First-principles data

Compound	Symmetry	System	Functional	Energy relative to the unstrained structure [meV per atom]	Average in-plane stress (tensile positive) [GPa]
Ta3B2	P4/mbm	-1.5% biaxial strain in the (110) plane	MACE-MPA-0 (machine-learned potential)	11.19	-9.588